Computed values

ordered Cd₀.₄Hg₀.₆Te in #119
functional: DFT (PBEsol)
remark: without LO-TO splitting
highest zone-center phonon frequency: 151 cm-1

Ru₃Ge₄ in #166
functional: SevenNet-l3i5 (machine-learned potential)
remark: without LO-TO splitting
highest zone-center phonon frequency: 244 cm-1

Ta₂SrPb₃S₉ in #164
functional: MACE-MPA-0 (machine-learned potential)
remark: without LO-TO splitting
highest zone-center phonon frequency: 438 cm-1

Na₂H₄InO₄Cl in #129
functional: DFT (PBEsol)
remark: without LO-TO splitting
highest zone-center phonon frequency: 3493 cm-1

C₈H₁₀N₂O₃ in #9, external pressure of 2 GPa
functional: r2SCAN+D3(BJ)
remark: without LO-TO splitting
highest zone-center phonon frequency: 3300 cm-1

CuNi₂Pd₄Co in #99
functional: DFT (r2SCAN)
remark: without LO-TO splitting
highest zone-center phonon frequency: 244 cm-1

Ga₂BN₃ in #44
functional: GAM
remark: without LO-TO splitting
highest zone-center phonon frequency: 860 cm-1

LaCsSeTe in R3m
functional: DFT (PBEsol)
remark: without LO-TO splitting
highest zone-center phonon frequency: 151 cm-1